Simulation summary

Crystal	Space group	Theory	Formation energy [eV/atom]
Mg2VO3	P-3m1, #164	r²SCAN	-2.71